{"formula": "CHC adsorbed on Ru(0001) already carrying 3.9 N adatoms per square nanometre", "case": "1.02 nm² cell", "xc": "rev-vdW-DF2", "remark": "this method missed its lab check on clean surfaces; the layer rearranges into a higher form than its reference, and a lower one may exist; the search may have missed a lower arrangement of the layer", "formation energy referenced to gas-phase CH₄ and H₂ [eV]": 2.62, "ΔΔE_ads vs. clean surface (positive = weaker binding) [eV]": 0.78}
{"formula": "O adatom on Mo(110) precovered with 2.7 CH₂CHCH₂ per nm²", "case": "1.12 nm² cell", "xc": "optB88-vdW//rev-vdW-DF2", "remark": "the same calculation in rev-vdW-DF2 missed its lab check on clean surfaces", "formation energy referenced to gas-phase H₂O and H₂ [eV]": -1.95, "ΔΔE_ads vs. clean surface (positive = weaker binding) [eV]": -0.03}
{"formula": "interstitial fluorine in low-density amorphous InGaZnO₄ (5.53 g/cm³)", "case": "at a site where it rests at charge -1 as a fluoride ion, with F bonded to Zn at 2.13 Å, In at 2.16 Å, In at 2.38 Å, Fermi level at the conduction band minimum, against ½F2", "xc": "DD-PBE0", "remark": "a learned potential made the glass; not checked against measurements; one site in one model", "ΔE_f (charge -1) [eV]": -3.72}
{"formula": "Rh(cyclo[CH₂CHCHCHCHCH])* on Rh(111)", "xc": "RPBE//rev-vdW-DF2", "remark": "the same calculation in rev-vdW-DF2 missed its lab check", "formation energy referenced to solid Rh and gas-phase CH₄ and H₂ [eV]": 7.75}